First-principles data

[PBEsol] wurtzite AlN, (0001) film at 0% biaxial strain (remark: the same calculation in r2SCAN+rVV10 missed its lab check): electromechanical coupling coefficient k_t² = 7.6 %